Simulation summary

formula  space group  case  theory  remark  result
Ru(0001) fully covered with fcc-site H  -  N atom (in C16H40N4Ta, which has no bond to the surface; bonded to 2 C and Ta; one of 2 alike) of reacted Ta(NtBu)(NEt2)3 (turned into C16H40N4Ta (with H from the slab, with no bond to the surface)), surface concentration Γ = 0.63 nm⁻²  r²SCAN on r²SCAN+rVV10 geometries  other products may be lower  Bader charge of N (ground state) -1.27 e; range of the initial-state N 1s shifts over the like atoms (highest less lowest) 0.23 eV
hexagonal GaN  -  complex formed by a calcium dopant on a gallium site and a phosphorus dopant on a nitrogen site, net charge +1 e  DFT-r2SCAN  -  Bader charge of N (one atom 5.7 Å from the defect's centre) -1.60 e
wurtzite AlN  #186  complex formed by a scandium dopant on an aluminum site and the nitrogen self-interstitial, charge -1, atom: N with 1 N at 1.49 Å, 2 Al at 1.76 to 1.88 Å and 1 Sc at 2.05 Å, part of the defect  DFT-r2SCAN  -  Bader charge of N (ground state) -1.48 e; change in the Bader charge of N (from the perfect crystal) 0.92 e